Simulation summary

- MgP2 (Pna21): LDA CBM effective mass 0.49 m_0
- AgBO2 (I-42d, no. 122): HSE06 CBM effective mass 0.48 m_0
- AlGa2Te3 (C2/m, no. 12): rVV10 CBM effective mass 0.21 m_0
- LiSbF6 (Fm-3m, no. 225): PBEsol CBM effective mass 1.02 m_0
- ZnCs4Sb2 (R-3m, no. 166): HSE06 CBM effective mass 0.27 m_0
- SrBa2O3 (P-3m1, no. 164): mBEEF CBM effective mass 0.55 m_0
- CsBe4P3 (P4/mmm): r²SCAN (remark: doubtful) CBM effective mass 0.36 m_0
- IrLaPoO6 (P312, no. 149): MGGAC CBM effective mass 1.38 m_0
- As2S2Se (R-3m): r²SCAN+D3(BJ) CBM effective mass 0.19 m_0
- BiSb3O2Se4 (Cm): PBEsol CBM effective mass 0.29 m_0
- Zn2HgSeTe2 (P3m1, no. 156): HSE06 CBM effective mass 0.07 m_0
- AlGa4P2Sb3 (Cm, no. 8): LDA CBM effective mass 0.04 m_0
- BiHgLiF6 (P3, no. 143): PBEsol CBM effective mass 1.80 m_0
- Al6N5As (P31m, no. 157): PBEsol CBM effective mass 0.26 m_0
- KRbH2Cl4 (I422, no. 97): r²SCAN+D4 CBM effective mass 0.43 m_0
- KFrBr2 (R-3m, no. 166): PBEsol CBM effective mass 0.34 m_0
- RbNaCdTe2 (I-4m2): PBEsol CBM effective mass 0.14 m_0
- Ta2HgO6 (Imm2, no. 44): r²SCAN CBM effective mass 0.58 m_0
- Li4NBr (R-3m, no. 166): LAK CBM effective mass 0.43 m_0
- SnSrBa2Se3S (Pm, no. 6): PBEsol (remark: doubtful) CBM effective mass 0.43 m_0
- ZnMg5Se6 (Cm, no. 8): PBEsol CBM effective mass 0.17 m_0
- Cd5BeTe6 (R3, no. 146): PBEsol CBM effective mass 0.09 m_0
- SnBaTe2 (R-3m, no. 166): rSCAN CBM effective mass 0.23 m_0
- MgSrO4 (C2, no. 5): r²SCAN+D3(BJ)-ATM CBM effective mass 1.50 m_0
- GaAgSiSe4 (I-4, no. 82): HSE06 CBM effective mass 0.21 m_0
- In4AlP4As (I-4m2): SCAN+rVV10 CBM effective mass 0.09 m_0
- K2PbSnCl6 (R3): r²SCAN CBM effective mass 0.90 m_0
- Ga4TeSe2S (Pm, no. 6): HSE06+D3(BJ) (remark: doubtful) CBM effective mass 0.28 m_0
- BeCu2SnSeS3 (P1): r²SCAN CBM effective mass 0.18 m_0
- GaGdO3 (R-3c, no. 167): HSE06 CBM effective mass 0.47 m_0
- Hf3ZrO8 (P2/m): PBEsol CBM effective mass 0.88 m_0
- Ga2Sc2LaN5 (R-3m, no. 166): PBEsol CBM effective mass 0.43 m_0